Calculated properties

rev-vdW-DF2 predicts that Ir(acac)3(ads) → Ir(acac)2(ads) + acac(ads) on C2H5-precovered Ir(111) (3.1 C2H5/nm²) (1.61 nm² cell, acac: acetylacetonate) (remark: this method missed its lab check on clean surfaces' barriers; DFT didn't follow the whole path) has an activation barrier from the adsorbed reactant of 1.52 eV.

HSE06 (partly with r2SCAN force constants) + T-matrix and Boltzmann transport gives a gallium atom occupying a zinc lattice site in zinc blende ZnSe in F-43m (defect charge +1, carrier-phonon scattering not included) (remark: the same calculation in r2SCAN missed its lab check on dopants that give free carriers; the defect's scattering is probably a little low) a threshold defect concentration (lowering the lattice thermal conductivity at 300 K by 10%) of 1.5e+20 cm⁻³.

DFT (LDA) gives GaN in the NaCl (B1) structure containing 12.5% lithium and 25% silicon on the metal sites (zero stress, one Ga30Si12Li6N48 special quasirandom structure (SQS)) (remark: not checked against measurements) a lattice constant a of 4.123 Å.

DFT-r2SCAN predicts that Mg_Ga at an a-type edge threading dislocation in hexagonal GaN in P63mc (Burgers vector 1/3⟨11-20⟩, line along [0001], glide plane (1-100), core structure: 8 ring, one defect per 10.4 Å of line) has a distance from Mg to its nearest atom (at the core, charge -1) of 2.10 Å, a Löwdin charge of Mg (at the core, charge -1) of 1.61 e, a distance of its best site from the core's centre (charge -1) of 2.4 Å and an excess Voronoi volume of its best site in the clean core (charge -1) of 15.6 %.

DFT-r2SCAN gives B at the Ru(0001)/N-terminated wurtzite AlN(000-1) coincidence interface (0.76 nm² of interface per solute atom, surface cell ratio 4:3, relative rotation 30°, residual AlN strain 0.5% / 0.5%) (remark: not checked against measurements; an idealized interface, with no sites tried inside the AlN) a segregation energy from an interstitial site in bulk Ru (negative if bound) (most stable site) of -0.84 eV.

PBEsol on r2SCAN+rVV10 geometries predicts that a freestanding ZrO2 membrane with (001) faces and 6 cation layers, derived from the antipolar orthorhombic Pbca polymorph ((hkl) on the 10.1 × 5.3 × 5.1 Å cell, no adsorbates, 1 Ge replacing Zr per 53 Å² in-plane cell, dopants in the mid-film layers) (remark: not checked against measurements) has a solution energy (taking up rutile GeO2 and giving off monoclinic ZrO2) of 0.935 eV per Ge and a magnitude of the change on doping in the vacuum-level step of 0.13 eV.

RPBE on r2SCAN geometries predicts that V dissolved in tetragonal Ti2N in P42/mnm (rich limits from the elemental reference phases or the onset of spontaneous vacancy formation, neglecting secondary compound phases) (remark: not checked against measurements) has an equilibrium activation energy of diffusion as an interstitial, from its most stable site (Ti-rich) of 4.34 eV and an equilibrium activation energy of diffusion as an interstitial, from its most stable site (N-rich) of 6.12 eV.

DFT-r2SCAN gives interstitial Sn in rutile GeO2 in P42/mnm (in the lowest form on its migration path) (remark: not checked against measurements) a relaxation volume (charge +4, Fermi level at the valence band top) of 31.2 Å³ and a relaxation volume (charge +4, Fermi level at the conduction band bottom) of 64.2 Å³.

DFT (LDA) gives wz-ZnO with Ge and compensating vacancies on 2.08% and 2.08% of the cation lattice sites, respectively (zero stress, single Zn46GeO48 SQS, lowest-energy unconstrained switching path found, 48 f.u. reversed) (remark: not checked against measurements) a switching barrier of 59.0 meV per formula unit.

r2SCAN on HSE06 geometries gives a complex of a zirconium atom occupying a hafnium lattice site and a silicon atom occupying a hafnium lattice site in baddeleyite-type HfO2 (charge +1, spin 1/2, about C1 symmetry, nucleus: Zr with 7 O at 2.01 to 2.52 Å, part of the defect, 4.1 Å from the atom with the most spin) (remark: the isotropic part lacks core polarization; in a test radical the isotropic part was over 25% off the all-electron value) an axial ⁹¹Zr hyperfine coupling b (A∥ = a + 2b) of -0.63 MHz.

RPBE//rev-vdW-DF2 predicts that adsorbed CoCl2 on CoAl(110) (mixed Al/Co termination, 17.6 Co/nm² preadsorbed) (simulation cell of 0.91 nm² in the surface plane) (remark: the same calculation in rev-vdW-DF2 missed its lab check on clean surfaces; may include the slab's own magnetism; it may split as it lands) has an adsorption energy (negative if bound) of -2.42 eV.

harmonic transition-state theory on RPBE//rev-vdW-DF2 predicts that CuI* decomposition to Cu* + I* over Al-terminated θ-CuAl2 (001) pre-covered by 15.7 Al nm⁻² (simulation cell of 1.46 nm² in the surface plane) (remark: the surface itself rearranges; it may split as it lands) has a log10 of the forward rate constant in s⁻¹ (200 °C) of 12.1, a log10 of the forward rate constant in s⁻¹ (300 °C) of 12.1 and a log10 of the forward rate constant in s⁻¹ (400 °C) of 12.1.